DFT results

Calculations on Al₂Cu₄HfSr (P-6m2) with MACE-MPA-0 (machine-learned potential) yield a G_Hill of 35.56 GPa, a VRH Young's modulus of 90.90 GPa, a C11 of 143.7 GPa, a C12 of 56.59 GPa, a C13 of 47.66 GPa and a C33 of 69.68 GPa. Calculations on AlHf₄SiC₂ (P-6m2) with PBEsol yield a mean atomic volume of 15.7 Å3/atom. Calculations on MgCs₂I₄ (I4/mmm) with PET-OMAD-S (machine-learned potential) yield an E_f of -1.48 eV atom⁻¹. Calculations on Au2AgSn (P4/mmm) with PBEsol yield an electronic density of states near the Fermi level (within about 0.2 eV) of 0.276 states/eV per atom, an average vF of 10.12 10⁵ m/s, a G_Hill of 23.88 GPa, a VRH Young's modulus of 67.04 GPa, a C11 of 123.3 GPa and a C12 of 110.9 GPa. With PBEsol, we obtain for Al₂ZnAu₂La (P-3m1) (with the lattice vectors of LaAu₂ZnGa₂) a 300 K lattice-scattering resistivity in the basal plane of 28.86 uOhm cm, a c-axis electron-phonon resistivity at room temperature of 80.75 uOhm cm, a λep of 0.934 and an electronic MFP λe (T = 300 K) of 4.194 nm. With PBEsol, we obtain for CoNbTiSi₂ (I-4m2) (at a pressure of 5 GPa) a mean atomic volume of 14.5 Å3/atom. Calculations on In₂CoZr₆ (P-62m) with r²SCAN yield a length of lattice vector a of 8.096 Å, a c of 3.411 Å, a ρ_calc of 7.168 g/cm³ and a mean nearest-neighbour distance of 2.829 Å. With PBEsol, we obtain for corundum V2O3 (R-3c) (+2% biaxial strain in the (11-20) plane) a lowest zone-centre optic mode frequency (negative when imaginary) of 215.4 1/cm. Calculations on Bi₄S₄I₃Cl (P3m1) with rVV10 (remark: doubtful) yield a harmonic mean of the directional hole effective masses of 0.614 m₀. With LDA, we obtain for GaNi₄Ti (Cmmm) an E_f of -0.33 eV atom⁻¹. With r²SCAN, we obtain for Ag2O (Imma) a ρ_calc of 7.792 g/cm³, a mean nearest-neighbour distance of 2.141 Å, a length of lattice vector a of 7.281 Å, a lattice constant b of 8.480 Å, a c of 3.200 Å and a ⟨d⟩ from the O site to its 7 NNs of 2.470 Å. In experiments on Ag2O (Pn-3m), the density is 7.1 g/cm³ (293 to 298 K). Calculations on Mn₄Mg₄Si₃Ge (I4mm) (+1% [110] uniaxial strain) with PBEsol (remark: not the ground state) yield a mean atomic volume of 15.3 Å3/atom.